First-principles data

amorphous indium gallium oxide with an atomic In:Ga ratio of 1:1, O atom (bonded to 1 In and 2 Ga; 3.00 Å from the defect) at an O vacancy with one H 4.3 Å away (charge -1; as H on metal; the missing O was bonded to 1 In and 2 Ga; the metals nearest to the vacant site are Ga at 1.6 Å, Ga at 1.7 Å, In at 1.8 Å, Ga at 2.7 Å and Ga at 4.2 Å) | r²SCAN (remark: not checked against measurements; a learned potential made the glass; metals trap two of the electrons, and in HSE06 such forms are almost never as stable as charge +1; without the cell's charged background, about 0.2 eV higher per unit of positive charge; with the core hole its sign may differ) | initial-state O 1s core-level shift (CLS) from the mean O binding energy in the defect-free film: -0.01 eV | O 1s BE shift (initial state only, same atom, defective minus pristine): -0.24 eV
a-InGaZnO (In:Ga:Zn = 1:1:4), O atom (bonded to 1 In, 1 Ga and 2 Zn; 3.95 Å from the defect) at an O vacancy (charge +2; the missing O was bonded to 1 In, 1 Ga and 2 Zn; nearest metals Zn at 2.1 Å, Zn at 2.3 Å, Ga at 2.3 Å, In at 2.6 Å and Ga at 2.9 Å) | r²SCAN (remark: not checked against measurements; a learned potential made the glass; without the cell's charged background, about 0.2 eV higher per unit of positive charge; with the core hole its sign may differ) | initial-state O 1s core-level shift (CLS) from the mean O binding energy in the defect-free film: 0.62 eV | O 1s BE shift (initial state only, same atom, defective minus pristine): 0.69 eV
a-InGaZnO (In:Ga:Zn = 2:1:3), O atom (bonded to 1 Ga and 3 Zn; 3.12 Å from the defect) at an O vacancy holding one H (charge -1; as H on metal; the missing O was bonded to 2 In and 1 Ga; nearest metals In at 1.9 Å, Ga at 1.9 Å, In at 2.4 Å, Zn at 2.6 Å and Zn at 3.3 Å) | r²SCAN (remark: not checked against measurements; a learned potential made the glass; it may ionize in a larger cell; metals trap two of the electrons, and in HSE06 such forms are almost never as stable as charge +1; without the cell's charged background, about 0.2 eV higher per unit of positive charge; with the core hole its sign may differ) | initial-state O 1s core-level shift (CLS) from the mean O binding energy in the defect-free film: 0.27 eV | O 1s BE shift (initial state only, same atom, defective minus pristine): -0.01 eV
amorphous indium zinc oxide with an atomic In:Zn ratio of 1:5, O atom (bonded to 4 Zn; 3.15 Å from the defect) at an O vacancy holding one H (charge +1; as H on metal; the missing O was bonded to 4 Zn; nearest metals Zn at 1.9 Å, Zn at 2.0 Å, Zn at 2.2 Å, Zn at 2.3 Å and Zn at 2.7 Å) | r²SCAN (remark: not checked against measurements; a learned potential made the glass; without the cell's charged background, about 0.2 eV higher per unit of positive charge; with the core hole its sign may differ) | initial-state O 1s core-level shift (CLS) from the mean O binding energy in the defect-free film: 0.15 eV | O 1s BE shift (initial state only, same atom, defective minus pristine): 0.08 eV
a-InGaZnO (In:Ga:Zn = 1:3:2), O atom (bonded to 2 Ga and 1 Zn; 3.72 Å from the defect) at interstitial H (charge +1; as a hydroxyl; nearest metals Ga at 2.4 Å, Zn at 2.6 Å, In at 3.0 Å, Ga at 3.1 Å and Zn at 3.3 Å) | r²SCAN (remark: not checked against measurements; a learned potential made the glass; without the cell's charged background, about 0.2 eV higher per unit of positive charge; with the core hole its sign may differ) | initial-state O 1s core-level shift (CLS) from the mean O binding energy in the defect-free film: 0.32 eV | O 1s BE shift (initial state only, same atom, defective minus pristine): 0.10 eV
low-density a-InGaZnO₄ (ρ = 5.24 g/cm³), O atom (neighbours Ga at 1.75 Å (which has 4 O), Zn at 1.90 Å (4 O), In at 2.16 Å (4 O); 3.3 Å from the defect) at an O vacancy with one H 2.5 Å away (charge -1; as H on metal; the missing O was bonded to 2 In and 2 Zn; the metals nearest to the vacant site are In at 1.7 Å, Zn at 1.8 Å, In at 2.1 Å, Zn at 2.3 Å and Ga at 3.4 Å) | r²SCAN (remark: not checked against measurements; a learned potential made the glass; it may ionize in a larger cell; metals trap two of the electrons, and in HSE06 such forms are almost never as stable as charge +1; without the cell's charged background, about 0.2 eV higher per unit of positive charge; with the core hole its sign may differ) | initial-state O 1s core-level shift (CLS) from the mean O binding energy in the defect-free film: -0.53 eV | O 1s BE shift (initial state only, same atom, defective minus pristine): -0.47 eV
amorphous gallium zinc oxide with an atomic Ga:Zn ratio of 5:1, O atom (bonded to 3 Ga; 3.07 Å from the defect) at an O vacancy (charge +2; the missing O was bonded to 2 Ga and 1 Zn; nearest metals Ga at 1.6 Å, Ga at 2.4 Å, Zn at 2.8 Å, Ga at 3.4 Å and Ga at 3.6 Å) | r²SCAN (remark: not checked against measurements; a learned potential made the glass; without the cell's charged background, about 0.2 eV higher per unit of positive charge; with the core hole its sign may differ) | initial-state O 1s core-level shift (CLS) from the mean O binding energy in the defect-free film: 0.20 eV | O 1s BE shift (initial state only, same atom, defective minus pristine): 0.31 eV
a-InGaZnO (In:Ga:Zn = 5:1:3), O atom (bonded to 2 In, 1 Ga and 1 Zn; 2.59 Å from the defect) at an O vacancy holding two H (charge 0; as two H on metals; the missing O was bonded to 2 In, 1 Ga and 1 Zn; nearest metals Zn at 2.1 Å, Ga at 2.1 Å, In at 2.2 Å, In at 2.3 Å and In at 3.4 Å) | r²SCAN (remark: not checked against measurements; a learned potential made the glass; with the core hole its sign may differ) | initial-state O 1s core-level shift (CLS) from the mean O binding energy in the defect-free film: -0.15 eV | O 1s BE shift (initial state only, same atom, defective minus pristine): -0.20 eV
amorphous In-Ga-Zn oxide (In:Ga:Zn = 5:1:6), O atom (bonded to 3 In and 1 Zn; 3.81 Å from the defect) at an O vacancy holding one H (charge -1; as H on metal; the missing O was bonded to 2 In and 1 Ga; nearest metals Ga at 1.6 Å, In at 1.7 Å, In at 2.4 Å, Zn at 3.3 Å and Zn at 3.7 Å) | r²SCAN (remark: not checked against measurements; a learned potential made the glass; it may ionize in a larger cell; metals trap two of the electrons, and in HSE06 such forms are almost never as stable as charge +1; without the cell's charged background, about 0.2 eV higher per unit of positive charge; with the core hole its sign may differ) | initial-state O 1s core-level shift (CLS) from the mean O binding energy in the defect-free film: 0.18 eV | O 1s BE shift (initial state only, same atom, defective minus pristine): 0.03 eV
amorphous In-Zn oxide (In:Zn = 1:3), O atom (bonded to 4 Zn; 2.80 Å from the defect) at an O vacancy holding one H (charge -1; as H on metal; the missing O was bonded to 3 In and 1 Zn; nearest metals In at 1.6 Å, In at 2.0 Å, Zn at 2.3 Å, In at 2.7 Å and In at 3.6 Å) | r²SCAN (remark: not checked against measurements; a learned potential made the glass; it may ionize in a larger cell; metals trap two of the electrons, and in HSE06 such forms are almost never as stable as charge +1; without the cell's charged background, about 0.2 eV higher per unit of positive charge; with the core hole its sign may differ) | initial-state O 1s core-level shift (CLS) from the mean O binding energy in the defect-free film: -0.20 eV | O 1s BE shift (initial state only, same atom, defective minus pristine): 0.04 eV
amorphous Ga2O3, O atom (of a hydroxyl; neighbours Ga at 1.92 Å (which has 5 O), Ga at 1.96 Å (3 O); H at 0.976 Å; 0.98 Å from the defect) at interstitial H (charge -1; as a hydroxyl; nearest metals Ga at 2.4 Å, Ga at 2.5 Å, Ga at 2.7 Å, Ga at 2.9 Å and Ga at 3.2 Å) | r²SCAN (remark: not checked against measurements; a learned potential made the glass; metals trap two of the electrons; includes a lasting rearrangement of the glass; without the cell's charged background, about 0.2 eV higher per unit of positive charge; with the core hole its sign may differ) | initial-state O 1s core-level shift (CLS) from the mean O binding energy in the defect-free film: 0.56 eV | O 1s BE shift (initial state only, same atom, defective minus pristine): 1.65 eV
amorphous indium gallium oxide with an atomic In:Ga ratio of 1:5, O atom (bonded to 1 In and 2 Ga; 3.60 Å from the defect) at an O vacancy with one H 2.9 Å away (charge -1; as H on metal; the missing O was bonded to 4 Ga; the metals nearest to the vacant site are Ga at 1.4 Å, Ga at 1.5 Å, Ga at 2.4 Å, Ga at 3.5 Å and Ga at 3.8 Å) | r²SCAN (remark: not checked against measurements; a learned potential made the glass; metals trap two of the electrons, and in HSE06 such forms are almost never as stable as charge +1; without the cell's charged background, about 0.2 eV higher per unit of positive charge; with the core hole its sign may differ) | initial-state O 1s core-level shift (CLS) from the mean O binding energy in the defect-free film: 0.03 eV | O 1s BE shift (initial state only, same atom, defective minus pristine): -0.11 eV
amorphous In-Ga oxide (In:Ga = 2:1), O atom (bonded to 2 In and 1 Ga; 3.05 Å from the defect) at interstitial H (charge +1; as a hydroxyl; nearest metals In at 2.5 Å, Ga at 2.6 Å, In at 2.6 Å, Ga at 2.8 Å and In at 2.8 Å) | r²SCAN (remark: not checked against measurements; a learned potential made the glass; without the cell's charged background, about 0.2 eV higher per unit of positive charge; with the core hole its sign may differ) | initial-state O 1s core-level shift (CLS) from the mean O binding energy in the defect-free film: 0.08 eV | O 1s BE shift (initial state only, same atom, defective minus pristine): 0.00 eV
a-InGaZnO (In:Ga:Zn = 2:1:2), O atom (bonded to 2 In and 2 Zn; 3.42 Å from the defect) at an O vacancy holding two H (charge 0; as two H on metals; the missing O was bonded to 3 In and 1 Zn; nearest metals In at 2.0 Å, Zn at 2.1 Å, In at 2.2 Å, In at 2.3 Å and Zn at 3.6 Å) | r²SCAN (remark: not checked against measurements; a learned potential made the glass; with the core hole its sign may differ) | initial-state O 1s core-level shift (CLS) from the mean O binding energy in the defect-free film: -0.05 eV | O 1s BE shift (initial state only, same atom, defective minus pristine): -0.13 eV
a-InGaZnO (In:Ga:Zn = 10:1:1), O atom (bonded to 3 In; 3.08 Å from the defect) at an O vacancy (charge 0; the missing O was bonded to 2 In and 1 Ga; nearest metals In at 1.7 Å, Ga at 1.8 Å, In at 2.6 Å, Zn at 3.7 Å and Ga at 3.8 Å) | r²SCAN (remark: not checked against measurements; a learned potential made the glass; with the core hole its sign may differ) | initial-state O 1s core-level shift (CLS) from the mean O binding energy in the defect-free film: 0.35 eV | O 1s BE shift (initial state only, same atom, defective minus pristine): 0.25 eV
a-InGaZnO (In:Ga:Zn = 2:3:1), O atom (bonded to 2 In and 2 Zn; 3.04 Å from the defect) at an O vacancy (charge +2; the missing O was bonded to 1 In and 2 Ga; nearest metals Ga at 2.3 Å, Ga at 2.4 Å, In at 2.6 Å, Zn at 2.8 Å and Ga at 3.1 Å) | r²SCAN (remark: not checked against measurements; a learned potential made the glass; includes a lasting rearrangement of the glass; without the cell's charged background, about 0.2 eV higher per unit of positive charge; with the core hole its sign may differ) | initial-state O 1s core-level shift (CLS) from the mean O binding energy in the defect-free film: 0.11 eV | O 1s BE shift (initial state only, same atom, defective minus pristine): 0.18 eV
amorphous gallium zinc oxide with an atomic Ga:Zn ratio of 1:1, O atom (bonded to 2 Ga and 1 Zn; to 2 Ga and 2 Zn without the defect; 3.04 Å from the defect) at an O vacancy (charge +2; the missing O was bonded to 2 Ga and 1 Zn; nearest metals Zn at 2.5 Å, Ga at 2.9 Å, Ga at 2.9 Å, Zn at 2.9 Å and Ga at 3.1 Å) | r²SCAN (remark: not checked against measurements; a learned potential made the glass; includes a lasting rearrangement of the glass; without the cell's charged background, about 0.2 eV higher per unit of positive charge; with the core hole its sign may differ) | initial-state O 1s core-level shift (CLS) from the mean O binding energy in the defect-free film: 0.65 eV | O 1s BE shift (initial state only, same atom, defective minus pristine): -0.41 eV
amorphous gallium zinc oxide with an atomic Ga:Zn ratio of 1:2, O atom (bonded to 1 Ga and 2 Zn; 3.03 Å from the defect) at interstitial H (charge -1; as H on metal; nearest metals Ga at 1.6 Å, Ga at 2.4 Å, Zn at 3.0 Å, Zn at 3.2 Å and Zn at 3.3 Å) | r²SCAN (remark: not checked against measurements; a learned potential made the glass; usually not the lowest form at this charge; includes a lasting rearrangement of the glass; without the cell's charged background, about 0.2 eV higher per unit of positive charge; with the core hole its sign may differ) | initial-state O 1s core-level shift (CLS) from the mean O binding energy in the defect-free film: -0.02 eV | O 1s BE shift (initial state only, same atom, defective minus pristine): -0.04 eV
a-InGaZnO (In:Ga:Zn = 2:1:1), O atom (bonded to 2 In and 1 Ga; 2.81 Å from the defect) at an O vacancy holding one H (charge -1; as H on metal; the missing O was bonded to 3 In and 1 Zn; nearest metals Zn at 1.7 Å, In at 1.9 Å, In at 2.0 Å, In at 2.4 Å and Ga at 3.7 Å) | r²SCAN (remark: not checked against measurements; a learned potential made the glass; it may ionize in a larger cell; metals trap two of the electrons, and in HSE06 such forms are almost never as stable as charge +1; without the cell's charged background, about 0.2 eV higher per unit of positive charge; with the core hole its sign may differ) | initial-state O 1s core-level shift (CLS) from the mean O binding energy in the defect-free film: -0.15 eV | O 1s BE shift (initial state only, same atom, defective minus pristine): 0.03 eV
a-InGaZnO (In:Ga:Zn = 3:1:2), O atom (bonded to 2 In and 2 Zn; to 1 In and 3 Zn without the defect; 2.92 Å from the defect) at interstitial H (charge -1; as a hydroxyl; nearest metals In at 2.5 Å, In at 2.6 Å, Zn at 2.6 Å, Zn at 2.7 Å and Zn at 2.7 Å) | r²SCAN (remark: not checked against measurements; a learned potential made the glass; metals trap two of the electrons, and in HSE06 such forms are almost never as stable as charge +1; includes a lasting rearrangement of the glass; without the cell's charged background, about 0.2 eV higher per unit of positive charge; with the core hole its sign may differ) | initial-state O 1s core-level shift (CLS) from the mean O binding energy in the defect-free film: -0.21 eV | O 1s BE shift (initial state only, same atom, defective minus pristine): -0.15 eV
a-InGaZnO (In:Ga:Zn = 1:3:6), O atom (bonded to 2 Ga and 1 Zn; 3.33 Å from the defect) at interstitial H (charge +1; as a hydroxyl; nearest metals Zn at 2.5 Å, Ga at 2.7 Å, In at 2.8 Å, Zn at 3.0 Å and Zn at 3.1 Å) | r²SCAN (remark: not checked against measurements; a learned potential made the glass; without the cell's charged background, about 0.2 eV higher per unit of positive charge; with the core hole its sign may differ) | initial-state O 1s core-level shift (CLS) from the mean O binding energy in the defect-free film: -0.17 eV | O 1s BE shift (initial state only, same atom, defective minus pristine): 0.01 eV
amorphous Ga-Zn oxide (Ga:Zn = 1:5), O atom (neighbours Ga at 1.82 Å (which has 4 O), Zn at 1.96 Å (4 O), Zn at 1.97 Å (4 O)), defect-free, quenched sample 4 | r²SCAN (remark: not checked against measurements; a learned potential made the glass) | initial-state O 1s core-level shift (CLS) from the mean O binding energy in the defect-free film: -0.17 eV
amorphous gallium zinc oxide with an atomic Ga:Zn ratio of 2:1, O atom (bonded to 1 Ga and 2 Zn; 2.97 Å from the defect) at interstitial H (charge +1; as a hydroxyl; nearest metals Ga at 2.4 Å, Zn at 2.5 Å, Zn at 2.6 Å, Ga at 2.8 Å and Ga at 3.1 Å) | r²SCAN (remark: not checked against measurements; a learned potential made the glass; without the cell's charged background, about 0.2 eV higher per unit of positive charge; with the core hole its sign may differ) | initial-state O 1s core-level shift (CLS) from the mean O binding energy in the defect-free film: -0.13 eV | O 1s BE shift (initial state only, same atom, defective minus pristine): 0.29 eV
a-InGaZnO (In:Ga:Zn = 3:1:1), O atom (bonded to 3 In and 1 Zn; 3.60 Å from the defect) at interstitial H (charge -1; as H on metal; nearest metals In at 1.9 Å, In at 2.2 Å, Ga at 2.8 Å, Zn at 2.9 Å and In at 2.9 Å) | r²SCAN (remark: not checked against measurements; a learned potential made the glass; usually not the lowest form at this charge; without the cell's charged background, about 0.2 eV higher per unit of positive charge; with the core hole its sign may differ) | initial-state O 1s core-level shift (CLS) from the mean O binding energy in the defect-free film: -0.58 eV | O 1s BE shift (initial state only, same atom, defective minus pristine): -0.25 eV